interstitial B at the coincidence interface of Si-terminated CoSi2(111) with β-Si3N4(0001), 0.49 nm² of interface per solute atom, surface cell ratio 4:1, relative rotation 0°, residual Si3N4 strain -1.2% / -1.2% | r2SCAN meta-GGA (remark: not checked against measurements; an idealized interface, with no sites tried inside the Si3N4; it's nearly two separate defects in one place; depends on the coverage, as the cell is narrow) | segregation energy from its most stable form, which pushes one Co off its site into an interstice, in bulk CoSi2 (negative if bound) (most stable site) -0.03 eV
interstitial F at the coincidence interface of Si-terminated CoSi2(111) with two sheets of graphene, one solute atom per 1.10 nm², matched at 3:7 surface cells, rotated by 10.9°, graphene strained by 0.1% and 0.1% | rev-vdW-DF2 (remark: not checked against measurements; an idealized interface, with no sites tried inside the graphene) | segregation energy from its most stable form, which pushes one Co off its site into an interstice, in bulk CoSi2 (negative if bound) (most stable site) -2.53 eV
interstitial C at the coincidence interface of Si-terminated CoSi2(111) with Ti(0001), one solute atom per 0.86 nm², matched at 7:12 surface cells, rotated by 10.9°, Ti strained by -2.2% and -2.2% | DFT (PBEsol) (remark: not checked against measurements; an idealized interface, with no sites tried inside the Ti; the partner has distorted; it's nearly two separate defects in one place; it has slipped into the other material's first layer; the interface was relaxed in a higher electronic state) | segregation energy from its most stable form, which pushes one Co off its site into an interstice, in bulk CoSi2 (negative if bound) (most stable site) -4.15 eV